Simulation summary

Calculations on an O vacancy holding one H (charge 0; as H on metal; the missing O was bonded to 3 In and 1 Zn; nearest metals In at 2.1 Å, Zn at 2.3 Å, In at 2.5 Å, In at 2.8 Å and Ga at 3.0 Å) in amorphous-phase InGaZnO4 with hybrid DFT (HSE06) (remark: not checked against measurements; a learned potential made the glass) yield an energy relative to the mean of the two neighbouring charge states (positive if this form is never stable) of 1.32 eV.